Calculated properties

Q: What does DFT (r2SCAN) give for an antimony atom occupying a germanium lattice site in GeSiN$_{2}$O in P1 (1 out of 7)?
A: The unit-cell parameter a is 2.997 Å, the unit-cell edge length b is 4.791 Å, the unit-cell edge length c is 5.288 Å, the average nearest-neighbor distance at the 4-coordinate dopant site is 2.043 Å and the change in cell volume per atom is 2.155 %.

Task: estimate the revPBE+D3(BJ) result for the (100) Al$_{3}$P$_{2}$As surface in Imm2 (film thickness 5.8 Å).
Answer: CBM depth below vacuum 4.90 eV

Q: What does r²SCAN+D3(BJ) give for a bromine atom occupying a selenium lattice site (next to 2 Hf and 1 Pt) in HfPtS$_{2}$Se$_{2}$ in Pm (1 out of 8)?
A: The ΔE$_{sub}$ is -0.31 eV.

Task: estimate the PET-OMat-S (machine-learned potential) result for the (11-20) surface of WC-type TaC in P-6m2 (10.6 Å film).
Answer: surface energy 2.34 J/m2
Measurements on TaC (phase not stated) find a mean surface energy of 1.29 J/m² (1373 K).